1. cubic NaAu2 [No. 227], -1.5% equibiaxial strain in (001): PBE density of states at the Fermi energy 0.238 states/eV per atom, strain energy 2.620 meV atom⁻¹, direction-averaged in-plane stress σip (positive for tension) -1.427 GPa
2. pyrochlore Lu2Hf2O7: PBEsol electron band mass 0.50 m0